At the MACE-MPA-0 (machine-learned potential) level, a S dopant on a N site (site 4 of 6) in ScGa₂Al₃N₆ (P3m1) (1 in 18) shows a substitution energy of 1.55 eV. According to PET-MAD-S 1.6 (machine-learned potential), an As dopant on a Sb site (4-fold site) in Sr₂Ag₄BiSb₃ (C222) (1 in 9) has a substitution energy of 0.12 eV. At the r2SCAN+SOC level, an Al dopant on an In site in Sr₈MgIn₂ (Immm) (1 in 6) (remark: doubtful: it includes the strain energy of another functional's geometry) shows a substitution energy of 0.96 eV. According to hybrid DFT (HSE06), Zn substituting for Ga in GaAlAs2 (P-3m1) (1 in 9) (remark: doubtful: it includes the strain energy of another functional's geometry) has a substitution energy of 0.19 eV. At the mBEEF level, a Se dopant on an As site (site 2 of 2) in In₄P₂AsSb (Cm) (1 in 6) (remark: doubtful: it includes the strain energy of another functional's geometry) shows a substitution energy of 0.17 eV. At the r2SCAN+SOC level, an Au dopant on a Pd site (next to 3 Cd and 6 La) in LaPdCd (P31m) (1 in 9) (remark: doubtful: it includes the strain energy of another functional's geometry) shows a substitution energy of -0.10 eV. At the MACE-MPA-0 (machine-learned potential) level, a Ce dopant on a Ti site (12-fold site) in Ti₅Te₄ (I4/m) (1 in 15) shows a substitution energy of 0.81 eV. At the SOGGA level, Cs substituting for Ba in Ba2P (Cmce) (1 in 16) (remark: doubtful: it includes the strain energy of another functional's geometry) shows a substitution energy of 1.06 eV. According to PET-OMat-S (machine-learned potential), a Mg dopant on an Al site (next to 4 P) in Ga₃Al₂P₄Sb (Cm) (1 in 6) has a substitution energy of 0.32 eV. According to rVV10, a Sb dopant on a Se site (next to 1 Sn and 2 Ta) in VSn₂TaSe₈ (P2/m) (1 in 16) has a substitution energy of 0.87 eV. At the r2SCAN+rVV10 level, a Bi dopant on a Se site (3-fold site) in gallium sesquiselenide (I4₁md) (1 in 24) shows a substitution energy of 2.31 eV. At the r2SCAN-L level, a C dopant on a B site in CaInB₂O₆ (R3̄) (1 in 8) (remark: doubtful: it includes the strain energy of another functional's geometry) shows a substitution energy of 0.87 eV. According to PET-OMat-S (machine-learned potential), an Au dopant on a Ge site in Y₅Ge₃ (P6₃/mcm) (1 in 12) has a substitution energy of 0.64 eV. At the DFT-PBEsol level, Sr substituting for La in Ca3LaPd4 (P4/mmm) (1 in 4) shows a substitution energy of 0.49 eV. According to hybrid DFT (HSE06), a Pb dopant on a Mo site (site 2 of 2) in Zn₃Mo₂O₉ (P2₁/m) (1 in 4) (remark: doubtful: it includes the strain energy of another functional's geometry) has a substitution energy of 10.10 eV. According to DFT-PBEsol, an Y dopant on a Sc site in ScNi₄As₂ (P4₂/mnm) (1 in 4) has a substitution energy of -0.28 eV.